Simulation summary

We ran r2SCAN on Y3Cu2 in Cmmm, #65 and found that its interband ε_2 at 0.5 eV is 76, its interband ε_2 at 0.75 eV is 51, its interband ε_2 at 1 eV is 34, its interband ε_2 at 1.25 eV is 28, its interband ε_2 at 1.5 eV is 19 and its interband ε_2 at 2 eV is 13.
We ran r2SCAN on BaNi3P3 in Pm-3n, #223 and found that its interband ε_2 at 0.5 eV is 61, its interband ε_2 at 0.75 eV is 48, its interband ε_2 at 1 eV is 39, its interband ε_2 at 1.25 eV is 32, its interband ε_2 at 1.5 eV is 32 and its interband ε_2 at 2 eV is 9.7.